* Mg3Rh4Al [I41/amd]: r2SCAN formation energy per atom -0.68 eV/atom
* orthorhombic La3S4 (lanthanum sulfide) [Cmmm, No. 65]: r2SCAN formation energy per atom -2.40 eV/atom [observed: La3S4 (I-43d): formation enthalpy = -2.48 eV/atom (298 K)]
* Al [P63/mmc]: r2SCAN formation energy per atom 0.00 eV/atom
* monoclinic Ag7NbS6 (silver niobium sulfide) [Pc, No. 7]: HSE06 formation energy per atom -0.35 eV/atom
* tetragonal AgZn2InS4 (silver zinc indium sulfide) [I-42m, No. 121]: r2SCAN formation energy per atom -0.76 eV/atom
* monoclinic AsO5Ta [C2, No. 5]: r2SCAN formation energy per atom -2.20 eV/atom
* Ba3BiFeTi3O12 [R3m]: r2SCAN+U formation energy per atom -2.94 eV/atom
* BN [F-43m], no spin: HSE06 formation energy per atom -1.29 eV/atom [observed: BN (cubic (c-BN), F-43m): formation enthalpy = -266.1 kJ/mol (298 K)]
* tetragonal cuprous aluminate (CuAlO2) [I-4m2, No. 119]: r2SCAN+U formation energy per atom -2.23 eV/atom
* rhombohedral sodium trioxovanadate(V) (NaVO3) [R3c, No. 161]: r2SCAN+rVV10 formation energy per atom -2.48 eV/atom [observed: NaVO3 (C2/c): formation enthalpy = -274.04 kcal/mol, or -2.3767 eV/atom (298 K)]
* Fe4CoCu [P3m1]: r2SCAN formation energy per atom 0.01 eV/atom
* CsHg2NbMo2Te2Se4 [Cm]: r2SCAN+rVV10 formation energy per atom -0.69 eV/atom
* orthorhombic CaMgO6Te2 [Pnma, No. 62]: r2SCAN formation energy per atom -1.96 eV/atom
* rhombohedral stannous oxide (SnO) [R-3, No. 148]: r2SCAN formation energy per atom -1.29 eV/atom [observed: SnO (tetragonal, P4/nmm): formation enthalpy = -286 kJ/mol, or -1.48 eV/atom]
* orthorhombic Cs2CuNbTe4 (cesium copper niobium telluride) [Fddd, No. 70]: r2SCAN formation energy per atom -0.85 eV/atom
* SnSe [Pnma]: HSE06+D3 formation energy per atom -0.51 eV/atom [observed: formation enthalpy = -88.7 kJ/mol (298.15 K)]
* hexagonal CuAgSi (copper silver silicide) [P63/mmc, No. 194]: r2SCAN formation energy per atom 0.26 eV/atom
* cubic GeO4W [P213, No. 198]: r2SCAN+U formation energy per atom -1.83 eV/atom
* NaCl-type vanadium monohydride: r2SCAN formation energy per atom -0.19 eV/atom
* rhombohedral F6Hg3O2Sn [R-3m, No. 166]: B3LYP formation energy per atom -1.60 eV/atom
* cubic Ca2NiCuH6 (calcium nickel copper hydride) [Fm-3m, No. 225]: r2SCAN formation energy per atom -0.45 eV/atom
* orthorhombic Nb2N3 (niobium nitride) [Pnma, No. 62]: r2SCAN formation energy per atom -1.13 eV/atom
* Sc5As4S [Immm]: r2SCAN formation energy per atom -1.72 eV/atom
* orthorhombic Cs4SrO3 (cesium strontium oxide) [Pbca, No. 61]: r2SCAN formation energy per atom -1.47 eV/atom
* orthorhombic B3NZr3 [Cmcm, No. 63]: PBEsol formation energy per atom -1.24 eV/atom
* TeSe2 [P-3m1]: vdW-DF-cx formation energy per atom -0.03 eV/atom
* tetragonal LiGa2Ge2 (lithium gallium germanide) [I-42d, No. 122]: r2SCAN formation energy per atom -0.16 eV/atom
* orthorhombic Mo2IrB6 (molybdenum iridium boride) [Cmcm, No. 63]: r2SCAN formation energy per atom -0.37 eV/atom
* rhombohedral Ni5O6 [R-3m, No. 166]: r2SCAN formation energy per atom -1.02 eV/atom
* Rh4Zn3Al [Im-3m]: PBEsol formation energy per atom -0.58 eV/atom
* trigonal GaIn2Se3Si [P-3m1, No. 164]: HSE06+D3 formation energy per atom -0.52 eV/atom
* LiSn4 [P-6m2]: r2SCAN formation energy per atom 0.01 eV/atom